1. As vacancy near the HfO2/In-terminated InAs(001) interface, distance into InAs from interface 1 of 5.0 Å, interface 1 being the upper (001) face of InAs with cation termination, against HfO2, neighbours 4 In: HSE06 (remark: one site in one model; one charge is only metastable; this method missed its lab check; includes rebonding) trap energy E_T − E_v in InAs band-edge reference, vertical transition 0 → -1 1.11 eV, reorganization energy in the final charge state, q = 0 → -1 0.60 eV, trap energy E_T − E_v in InAs band-edge reference, vertical transition -1 → 0 0.02 eV, reorganization energy in the final charge state, q = -1 → 0 0.50 eV, ΔQ = (Σ m_i ΔR_i²)^½ between charge states 0 and -1 14.0 amu^½ Å